DFT results

At the HSE06 hybrid DFT level, a Hf atom (bonded to 3 O at 1.90 to 2.29 Å and 2 N at 2.05 to 2.22 Å; 0.5 Å into the amorphous SiO2 from the SiO2/HfO2 interface nearest the channel's lower face) in a stack of HfO2/nitrided SiO2 on Si(001) (remark: one small model of the interface) shows an intrinsic-atomic-orbital (IAO) charge of Hf (ground state) of 1.53 e.

According to HSE06 hybrid DFT, a Hf atom (bonded to 6 O at 1.90 to 2.24 Å and 1 H at 1.94 Å; bonded to the added H; 1.6 Å into the monoclinic HfO2 from the interface) at interstitial H (charge -1; 0.4 Å into the monoclinic HfO2 from the interface) in a stack of m-HfO2(001) on a-SiO2 (remark: one small model of the interface) has an intrinsic-atomic-orbital (IAO) charge of Hf (ground state) of 1.41 e.